DFT results

HgBeTe₂ (103) surface [P4̄2c, tetragonal]; r²SCAN+rVV10 (remark: perhaps lowered by a distortion); specific surface energy 0.43 J m⁻²
ordered AlAs₀.₂₅P₀.₇₅ (202̄3) surface [P6₃mc, hexagonal]; r²SCAN+rVV10; specific surface energy 1.24 J m⁻²
ordered NaAgGa₀.₂₅Al₁.₇₅O₄ (011) surface [P1, triclinic]; r2SCAN (remark: may be polar); specific surface energy 1.33 J m⁻²
Ni₃Al₂Si₃ (011) surface [Pmmn, orthorhombic], non-spin-polarized; r2SCAN; specific surface energy 1.62 J m⁻²
ordered Mg₀.₅Zn₀.₅S (113) surface [P4̄m2, tetragonal]; r2SCAN; specific surface energy 0.78 J m⁻²
Ti8SnO [C2221], (001) surface; PBEsol; specific surface energy 1.94 J m⁻²
Ni₁₅O₁₆ (101̄4) surface [R3̄m, rhombohedral]; RPBE; specific surface energy 0.52 J m⁻²
GaAl₂Ge₂As₃ (112̄0) surface [R3m, rhombohedral]; r2SCAN; specific surface energy 0.90 J m⁻²
CsTaTeO6 [Imma], (010) surface; r2SCAN (remark: perhaps lowered by a distortion); specific surface energy 1.15 J m⁻²
Li₂HgSn₂F₁₂ (0001) surface [P312, trigonal]; r²SCAN+rVV10; specific surface energy 0.62 J m⁻²
Zn₂GeTe₄ (103) surface [I4̄, tetragonal]; r²SCAN+rVV10; specific surface energy 0.52 J m⁻²
Cs6TlPb5Br18 [P-1], (232) surface; r²SCAN+rVV10; specific surface energy 0.24 J m⁻²
Sr₇Ge₂Te₃ (313̄) surface [C2/m, monoclinic]; r²SCAN+rVV10; specific surface energy 0.59 J m⁻²
LaLuB₂O₆ (111̄) surface [P1̄, triclinic]; r2SCAN; specific surface energy 1.03 J m⁻²
Lu₂Sc₆N₇ (100) surface [Fm3̄m, cubic]; r2SCAN; specific surface energy 1.30 J m⁻²
α-GeSe (301) surface; r²SCAN+D4; specific surface energy 0.31 J m⁻²